Computed values

Formula  System  Method  Remark  Electronic energy of the sixth intermediate relative to the separated reactants (adduct) [kJ/mol]  Electronic energy of the seventh transition state relative to the separated reactants (H transfer) [kJ/mol]  Electronic energy of the seventh intermediate relative to the separated reactants (adduct) [kJ/mol]  Electronic energy of the eighth transition state relative to the separated reactants (Si-N breaks) [kJ/mol]  Electronic energy of the product complex relative to the isolated reactants [kJ mol⁻¹]
NH3-assisted Si(NH2)2F-N(SiH3)2 + H2O reaction (aqueous Si–N cleavage, silicon nitride cluster model)  3 extra explicit H2O, [etchant] = 1 M, associative pathway  ωB97M-V/SMD//B3LYP-D4  this method missed its lab check  -58.4  -43.2  -67.1  -63.0  -115.5